Simulation summary

Compound & Space group & System & Theory & Remark & Result \\
\hline
monoclinic HfO2 & - & pair made of carbon incorporated on the oxygen sublattice and zirconium incorporated on the hafnium sublattice, charge -1, spin 1/2, on the O site with 4 Hf at a mean 2.20 Å, about C1 symmetry, nucleus: O with 3 Hf at 2.04 to 2.15 Å, 2.92 Å from the atom with the most spin & PBEsol on HSE06 geometries & this charge is never the stable one & isotropic hyperfine interaction with the oxygen-17 nucleus -6.06 MHz; A_dip(¹⁷O) (A∥ = A_iso + 2A_dip) -4.22 MHz; nuclear quadrupole coupling constant of ¹⁷O -0.58 MHz; Voronoi atomic spin population ρ 0.028 electrons \\
ZrHfO4 & Pc & pair made of scandium incorporated on the hafnium sublattice and yttrium incorporated on the hafnium sublattice, polar orthorhombic phase, Hf and Zr in alternate (001) planes, charge -1, spin 1/2, about C1 symmetry, nucleus: O with 1 Hf at 2.08 Å, 1 Sc at 2.19 Å, 1 Zr at 2.22 Å and 1 O at 2.33 Å, 2.33 Å from the atom with the most spin & PBEsol on HSE06 geometries & this charge is never the stable one & isotropic hyperfine interaction with the oxygen-17 nucleus -34.5 MHz; A_dip(¹⁷O) (A∥ = A_iso + 2A_dip) -57.6 MHz; nuclear quadrupole coupling constant of ¹⁷O -5.25 MHz; Voronoi atomic spin population ρ 0.376 electrons \\
m-ZrO2 & - & pair made of gallium incorporated on the zirconium sublattice and gallium incorporated on the zirconium sublattice, charge -1, spin 1/2, about C1 symmetry, nucleus: O with 2 Zr at 2.02 to 2.04 Å and 1 Ga at 2.07 Å, 2.56 Å from the atom with the most spin & DD-PBE0 on HSE06 geometries & this charge is never the stable one & isotropic hyperfine interaction with the oxygen-17 nucleus -7.63 MHz; A_dip(¹⁷O) (A∥ = A_iso + 2A_dip) -8.43 MHz; nuclear quadrupole coupling constant of ¹⁷O -0.87 MHz; Voronoi atomic spin population ρ 0.047 electrons \\
monoclinic Ga2O3 & - & gold incorporated on the gallium sublattice, charge +1, spin 1/2, on the Ga site with 6 O at a mean 2.00 Å, about C1 symmetry, nucleus: O with 3 Ga at 1.92 to 2.15 Å and 1 Au at 2.03 Å, 2.03 Å from the atom with the most spin & r2SCAN on HSE06 geometries & in a test radical the isotropic part was over 25% off the all-electron value & isotropic hyperfine interaction with the oxygen-17 nucleus -14.8 MHz; A_dip(¹⁷O) (A∥ = A_iso + 2A_dip) -5.37 MHz \\